Computed values

Compound  Case  Method  Remark  Result
CH3CH2CH2CH adsorbed on Co(0001)  -  RPBE//rev-vdW-DF2  the same calculation in rev-vdW-DF2 missed its lab check  formation energy (against CH4(g) and H2(g)) 3.88 eV
atomic H coadsorbed with acetylacetonate on Ru(0001) (acac preadsorbed at 2.5 per nm²)  1.59 nm² cell, acac: acetylacetonate  r²SCAN+rVV10//rev-vdW-DF2  the same calculation in rev-vdW-DF2 missed its lab check on clean surfaces  formation energy (against H2(g)) -0.65 eV
CH2C(CH)CH2* on Al/Rh-terminated RhAl(110)  -  r²SCAN+rVV10//rev-vdW-DF2  the same calculation in rev-vdW-DF2 missed its lab check  formation energy (against CH4(g) and H2(g)) 4.82 eV
F_O defect in amorphous InGaZnO4 with a low mass density of 4.75 g cm⁻³  at an O site originally bonded to Ga at 1.88 Å, In at 2.10 Å, In at 2.22 Å, Zn at 2.47 Å, Fermi level at the conduction band minimum, against ½F2 and ½O2  r2SCAN meta-GGA  a learned potential made the glass; not checked against measurements; one site in one model; may include the glass's own relaxation  formation energy (charge +1) -0.77 eV
an O vacancy near the interface of HfO2 on Si(001)  2.7 Å into the amorphous HfO2 from interface 1, the upper (001) face of Si against HfO2, at a site bonded to 3 Hf, Fermi level at the VBM of Si, against O2 molecules  r2SCAN meta-GGA  one site in one model; a nearby site is lower; a lower state of another sort isn't counted; not converged with the cell's size; a lower structure may be missing; not checked against measurements  formation energy (charge +2) 4.22 eV
one added water molecule (whole or as two hydroxyls) in amorphous In-Zn oxide (In:Zn = 2:1)  at a site beside a void where it rests at charge 0 as two hydroxyls, with O bonded to Zn at 1.99 Å, In at 2.29 Å, In at 2.33 Å, and O bonded to Zn at 1.94 Å, Zn at 2.06 Å, In at 2.37 Å, Fermi level at the conduction band minimum, against water vapour  HSE06 (relaxed in HSE06)  a learned potential made the glass; not checked against measurements, and a related check on crystals missed; without dispersion; one site in one model; includes a lasting rearrangement of the glass  formation energy (charge 0) -1.00 eV
CH2C adsorbed on Sc/Si-terminated ScSi(010) (axes c < a < b)  -  rev-vdW-DF2  this method missed its lab check  formation energy (against CH4(g) and H2(g)) 2.44 eV
atomic Co adsorbed on Al/Co-terminated CoAl(110)  -  rev-vdW-DF2  this method missed its lab check; the program warned about an electronic state  formation energy (against Co(s)) 0.96 eV